DFT results

amorphous In-Ga-Zn oxide (In:Ga:Zn = 1:3:6), In atom (with a share of the trapped electrons; neighbours O at 2.12, 2.42 and 2.55 Å; H at 1.90 Å; nearest metal Ga at 2.74 Å; 1.69 Å from the defect) at an O vacancy with one H 2.4 Å away (charge -1; as H on metal; the missing O was bonded to 2 In, 1 Ga and 1 Zn; the metals nearest to the vacant site are In at 1.7 Å, Ga at 1.9 Å, Zn at 2.3 Å, In at 2.6 Å and Zn at 3.4 Å) by r2SCAN (remark: not checked against measurements; a learned potential made the glass; it may ionize in a larger cell; metals trap two of the electrons, and in HSE06 such forms are almost never as stable as charge +1; without the cell's charged background, about 0.2 eV higher per unit of positive charge; with the core hole its sign may differ) -> initial-state ΔBE(In 1s) vs. the In mean in the defect-free film 0.22 eV, initial-state ΔBE(In 1s) vs. the same atom without the defect -0.23 eV
reaction Al(CH3)2Cl* → Al(CH3)Cl* + CH3* on Al-terminated RuAl(100) precovered with 1.9 dmbd per nm², 1.61 nm² cell, dmbd: 2,3-dimethylbutadiene by rev-vdW-DF2 -> aluminum-carbon distance in the activated complex (bond being broken) 3.64 Å, transition-state imaginary-mode wavenumber with immobile slab atoms, sign dropped 129 cm-1, q_ads(TS), net Bader charge -0.42 e, ZPE correction to Ea,fwd -0.05 eV
O vacancy near the interface of HfO2/SiO2 on Si(001) (model 2), interface 3 (2nd SiO2/HfO2) + 4.6 Å into a-HfO2, site with 3 bonded Hf by HISS (remark: one site in one model; one charge is only metastable; not converged with the cell's size; the same calculation in HSE06 missed its lab check) -> Et − Ev (+1/0), Si 1.55 eV
a-InZnO (In:Zn = 2:1), O atom (bonded to 3 In and 1 Zn; 3.96 Å from the defect) at interstitial H (charge -1; as H on metal; nearest metals Zn at 1.7 Å, In at 2.0 Å, Zn at 2.5 Å, In at 3.1 Å and In at 3.3 Å) by r2SCAN (remark: not checked against measurements; a learned potential made the glass; usually not the lowest form at this charge; includes a lasting rearrangement of the glass; without the cell's charged background, about 0.2 eV higher per unit of positive charge; with the core hole its sign may differ) -> initial-state ΔBE(O 1s) vs. the O mean in the defect-free film -0.45 eV, initial-state ΔBE(O 1s) vs. the same atom without the defect 0.24 eV
GaN (gallium nitride), hydrogen–iron complex (H_i–Fe_Ga), spin-polarized, total moment 5 μB at charge state +1 and 4 μB at charge state 0, not the lowest-energy structure but a metastable one at charge state 0 by HSE06 + one-dimensional multiphonon theory (remark: a lower electronic state was found; from an extrapolated curve; other routes probably dominate; such values missed their lab check badly, and real capture can be far faster) -> electron-capture cross section of the +1 charge state at room temperature, direct multiphonon process 5.7e-16 cm², electron-capture cross section of the +1 charge state at 150 K, direct multiphonon process 3.8e-16 cm², electron-capture cross section of the +1 charge state at 450 K, direct multiphonon process 8.7e-16 cm², nonradiative electron capture coefficient at room temperature, direct multiphonon emission, for a center initially in charge state +1 1.5e-08 cm³/s, Eσ for electron capture near 300 K, initial charge state q = +1 0.03 eV
amorphous Ga-Zn oxide (Ga:Zn = 1:1), O atom (neighbours Ga at 1.86 Å (which has 5 O), Zn at 1.93 Å (4 O), Zn at 1.95 Å (5 O); 3.22 Å from the defect) at an O vacancy (charge +2; the missing O was bonded to 1 Ga and 3 Zn; nearest metals Ga at 2.5 Å, Zn at 2.6 Å, Zn at 2.7 Å, Zn at 2.8 Å and Ga at 3.6 Å) by r²SCAN with a full core hole (remark: such values missed their lab check; a learned potential made the glass; includes a lasting rearrangement of the glass) -> chemical shift of the O K absorption edge onset vs. the same atom with the defect absent -0.86 eV, O K-edge XAS spectral centroid relative to that of the same atom in the absence of the defect -0.02 eV
initially bare β-Si3N4(10-10), after adsorbing 3.0 H per nm², reaction 1/2 H2(g) → H(surface), 1.32 nm² cell by RPBE//r²SCAN+rVV10 (remark: not checked against measurements; a rebuilt layer, which a real surface needn't reach) -> average ΔE of reaction over the coverage range from zero to the present coverage -1.48 eV, coverage-averaged reaction energy, 1.5 nm⁻² → this coverage -1.53 eV
Sc-substituted Pbca Hf0.5Zr0.5O2 (antipolar orthorhombic), Sc/(all cations) = 12.5%, compensating O vacancy site fraction = 3.12%, +2% biaxial strain relative to the polar phase's (001) plane, lowest-energy orientation for this phase, one Hf14Zr14Sc4O62 SQS cell by PBEsol (remark: not checked against measurements) -> pseudocubic lattice parameter, shortest axis 4.950 Å, pseudocubic lattice parameter bpc, with apc ≤ bpc ≤ cpc 5.138 Å, pseudocubic long-axis length 5.313 Å